tetragonal LiHg₂BSe₄ (space group I4̄), (001) plane strained biaxially by -1.5% / r2SCAN / energy difference ΔE with respect to the unstrained lattice 2.275 meV per atom / average in-plane normal stress (+ tensile, − compressive) -1.075 GPa